{"compound": "zinc-blende SiC", "system": "Sn on the C site, uncharged", "method": "HSE06 (partly with r2SCAN force constants) + T-matrix and Boltzmann transport", "remark": "the same calculation in r2SCAN missed its lab check; may not be converged in the phonon mesh; rough, as it's largely extrapolated to long waves", "lattice thermal conductivity at 300 K (1e21 defects/cm³) [W/(m K)]": 57.0}
{"compound": "cubic GaP", "system": "F on the P site, off-centre F configuration with q = +2, phonon–electron scattering omitted", "method": "PBEsol (partly with r2SCAN force constants) + T-matrix and Boltzmann transport", "remark": "the same calculation in r2SCAN missed its lab check on dopants that give free carriers; the defect's scattering is probably a little low", "lattice thermal conductivity at 300 K (1e17 defects/cm³) [W/(m K)]": 95.3, "lattice thermal conductivity at 300 K (1e18 defects/cm³) [W/(m K)]": 85.4, "lattice thermal conductivity at 300 K (1e19 defects/cm³) [W/(m K)]": 56.9, "lattice thermal conductivity at 300 K (1e20 defects/cm³) [W/(m K)]": 26.0, "lattice thermal conductivity at 300 K (1e21 defects/cm³) [W/(m K)]": 9.59}
{"compound": "zinc-blende GaAs", "space_group": "F-43m", "system": "Gd on Ga's site, neutral", "method": "r2SCAN + T-matrix and Boltzmann transport", "remark": "this method missed its lab check", "lattice thermal conductivity at 300 K (1e17 defects/cm³) [W/(m K)]": 42.3, "lattice thermal conductivity at 300 K (1e18 defects/cm³) [W/(m K)]": 40.5, "lattice thermal conductivity at 300 K (1e19 defects/cm³) [W/(m K)]": 33.4, "lattice thermal conductivity at 300 K (1e20 defects/cm³) [W/(m K)]": 19.3, "lattice thermal conductivity at 300 K (1e21 defects/cm³) [W/(m K)]": 7.64}
{"compound": "beta-Ga2O3", "space_group": "C2/m", "system": "Hf on the Ga site, octahedral Ga site, +1 charge state, free-carrier scattering neglected, directionally averaged", "method": "r2SCAN + T-matrix and Boltzmann transport", "remark": "this method missed its lab check on dopants that give free carriers; the defect's scattering is probably a little low", "lattice thermal conductivity at 300 K (1e17 defects/cm³) [W/(m K)]": 18.7, "lattice thermal conductivity at 300 K (1e18 defects/cm³) [W/(m K)]": 18.7, "lattice thermal conductivity at 300 K (1e19 defects/cm³) [W/(m K)]": 18.0, "lattice thermal conductivity at 300 K (1e20 defects/cm³) [W/(m K)]": 14.7, "lattice thermal conductivity at 300 K (1e21 defects/cm³) [W/(m K)]": 8.40}
{"compound": "wurtzite AlN", "system": "Pb on the Al site, direction-averaged, q = -1, n_def = 1e20 cm⁻³, carrier-phonon scattering not included", "method": "r2SCAN + T-matrix and Boltzmann transport", "remark": "this method missed its lab check on dopants that give free carriers; the defect's scattering is probably a little low", "lattice thermal conductivity at 300 K (with only the defect's force-constant change) [W/(m K)]": 141}
{"compound": "cubic GaSb", "system": "P on the Sb site, neutral defects at 1e20 cm⁻³", "method": "r2SCAN + T-matrix and Boltzmann transport", "remark": "this method missed its lab check", "lattice thermal conductivity at 300 K (free paths limited by boundaries to 20 nm) [W/(m K)]": 3.83, "lattice thermal conductivity at 300 K (free paths limited by boundaries to 100 nm) [W/(m K)]": 8.18, "lattice thermal conductivity at 300 K (free paths limited by boundaries to 1000 nm) [W/(m K)]": 16.7}
{"compound": "ZnInGaO4", "space_group": "R3m", "system": "V on In's site, ordered model, charge +2, no free-carrier scattering, 1e20 defects/cm³", "method": "r2SCAN + T-matrix and Boltzmann transport", "remark": "this method missed its lab check on dopants that give free carriers; the defect's scattering is probably a little low; the change in the bonds probably reaches beyond the atoms calculated; the real, disordered material conducts heat much less well", "lattice thermal conductivity at 300 K (perpendicular to c) [W/(m K)]": 20.0, "lattice thermal conductivity at 300 K (along c) [W/(m K)]": 16.2}
{"compound": "AlSb", "space_group": "F-43m", "system": "Te on Sb's site, charge +1, no free-carrier scattering, 1e20 defects/cm³", "method": "r2SCAN + T-matrix and Boltzmann transport", "remark": "this method missed its lab check on dopants that give free carriers; the defect's scattering is probably a little low", "lattice thermal conductivity at 300 K (free paths limited by boundaries to 20 nm) [W/(m K)]": 5.74, "lattice thermal conductivity at 300 K (free paths limited by boundaries to 100 nm) [W/(m K)]": 16.0, "lattice thermal conductivity at 300 K (free paths limited by boundaries to 1000 nm) [W/(m K)]": 36.6}